First-principles data

| Formula | Space group | Functional | Average electron effective mass [m_0] |
|---|---|---|---|
| orthorhombic NpTa$_{2}$N$_{5}$ | No. 63 | r²SCAN | 3.60 |
| K4Sr2SnP4 | Cc | r²SCAN+rVV10 | 0.33 |